First-principles data

C6H16Al2Cl4N2 in P-1, #2, at 1.5 gigapascals / HSE06+D3(BJ) (remark: doubtful: the cell isn't fully relaxed) / average electron effective mass 0.85 m0